Within HSE06, a Sr atom occupying a Hf lattice site next to a H interstitial defect in monoclinic HfO₂ (spin state with total moment 1 μB for defect charge +2 and 0 μB for defect charge +1, metastable form of the defect at charge +1) is found to have a mass-weighted structural difference ΔQ = (Σ mi ΔR_i²)^½ between charge states +2 and +1 of 3.47 amu^½ Å and a maximum displacement of any atom between the q = +2 and q = +1 geometries of 0.19 Å.